First-principles data

Within PET-MAD-S 1.6+D3(BJ) (machine-learned potential), ScBr2I (C2/m) is found to have a volume of 33.1 Å³ per atom.
Cs2PdMgBr6 (I4/mmm) was studied in PET-MAD-S 1.6 (machine-learned potential), where its elastic tensor component C44 equals 8.60 GPa, its Poisson's ratio (Voigt–Reuss–Hill average) equals 0.237, its longitudinal sound speed in the polycrystalline material equals 2.738 km s⁻¹, its v_t (polycrystal) equals 1.607 km s⁻¹ and its Debye temperature from elastic constants equals 166.7 K.
Pd4In3 (R-3) (ε_[1-100] = +2.25%, uniaxial) was studied in r²SCAN, where its length of lattice vector c equals 5.609 angstrom, its ρ equals 10.65 g/cm³, its mean NN distance equals 2.741 angstrom, its minimum first-shell distance around Pd equals 2.717 angstrom, its distance from palladium to the furthest atom in its first coordination sphere equals 3.808 angstrom and its mean lateral strain ε_lat equals -0.943 %.
Within PET-MAD-S 1.6 (machine-learned potential), Ba3NaMg4 (P4/mmm) is found to have a minimum optical phonon frequency ω_min at the Γ point (imaginary modes negative) of 33.90 1/cm.
Ta2IrNi8 (C2/m) (+0.75% biaxial strain parallel to (001)) was studied in r²SCAN, where its volume equals 12.1 Å³ per atom.
Within HSE06, V2Mo2SeTe7 (P3m1) (lattice parameters set to W2Mo2SeTe7 values) is found to have a largest single-site spin moment (m_max) of 1.414 μB.
Be3SeTe2 (Cc) was studied in r²SCAN, where its ρ equals 4.810 g/cm³, its mean NN distance equals 2.315 angstrom, its lattice parameter a equals 6.736 angstrom, its cell length b equals 11.66 angstrom, its length of lattice vector c equals 6.731 angstrom and its β angle of the conventional unit cell equals 109.4 °.
Within r²SCAN, IrNi11 (P-62m) is found to have a ρ of 10.60 g/cm³, a mean NN distance of 2.475 angstrom, a lattice parameter a of 4.307 angstrom, a length of lattice vector c of 8.173 angstrom and a Ni-site bond length averaged over the 12 nearest neighbours of 2.491 angstrom.